Calculated properties

* ThAu [Cmcm], at a (001) biaxial strain of +1.5%: DFT-r2SCAN density of states within about 0.4 eV of the Fermi level 0.946 states/eV per atom
* Ga$_2$AlN$_2$P [P3m1], O incorporated on the N sublattice (site 4 of 4), sublattice concentration 1/12: PW91 density of states within about 0.4 eV of the Fermi level 0.098 states/eV per atom